DFT results

With PBEsol, we obtain for orthorhombic MnCoPtNi [Pmm2] (under biaxial strain of -0.5% in the (100) plane) an average volume per atom of 12.2 Å³ per atom. Calculations on orthorhombic Zn3SeTe2 [Cmc21] (under biaxial strain of +3% in the (001) plane) with Stillinger-Weber (force field) yield an average volume per atom of 27.4 Å³ per atom. Calculations on rhombohedral HfTi3NbN5 [R3m] with SevenNet-l3i5 (machine-learned potential) yield an average volume per atom of 10.3 Å³ per atom. Calculations on monoclinic In3Hg5O4 [Cm] with PBEsol yield an average volume per atom of 21.2 Å³ per atom.